First-principles data

CsW2O6 (space group Fd-3m), no spin by r2SCAN+rVV10 => atomic volume 15 Å3/atom
ZrAu (space group P4/mmm) by DFT-r2SCAN => atomic volume 20 Å3/atom
FeCoGa (space group P-3m1) by DFT-r2SCAN => atomic volume 12 Å3/atom
LaTh₂As₃ (space group Immm) by r2SCAN+rVV10 => atomic volume 28 Å3/atom
SrZn₄ (space group Cmcm) by DFT-r2SCAN => atomic volume 20 Å3/atom
GaAl₂N₃ (space group Cm) by r2SCAN+rVV10 => atomic volume 11 Å3/atom
Fe₅Ni₃ (space group P4/mmm) by DFT-r2SCAN => atomic volume 11 Å3/atom
Cs2GeSe3 (space group C2/m) by r2SCAN+rVV10 => atomic volume 37 Å3/atom